Computed values

Ga4S4SeTe (space group Imm2, orthorhombic) by HSE06 (remark: doubtful: it includes the strain energy of another functional's geometry) → formation energy referenced to the I41md phases of Ga2S2Te and Ga2S2Se 1.592 meV atom⁻¹